Simulation summary

According to r2SCAN+U, La2ZnCrO6 (P-1) has a K_0 of 171 GPa.

According to r2SCAN, intermetallic TaZn (#123) has a K_0 of 158 GPa.

According to r2SCAN, intermetallic HfPdPtAu (#119) has a K_0 of 205 GPa.

According to r2SCAN, intermetallic ZnGa2Al9 (#123) has a K_0 of 85 GPa.